{"compound": "Ca₂MgCo₂", "space_group": "Immm, no. 71", "method": "PBEsol", "minimum optical phonon frequency ω_min at the Γ point (imaginary modes negative) [cm^-1]": 119.9}
{"compound": "D022 VPt₃", "method": "r2SCAN", "DOS near E_F (about ±0.2 eV) [states/eV per atom]": 0.757, "mean Fermi velocity ⟨v_F⟩ [10⁵ m/s]": 4.003, "spin polarisation near the Fermi level [%]": 42.67, "highest spin magnetic moment among all atomic sites [μ_B]": 1.326, "orbital magnetic moment of the most magnetic element [μ_B]": 0.050, "expt.": "VPt3 (phase not stated): ordered moment 1 μB (for V, 1.7 K, atomically ordered)"}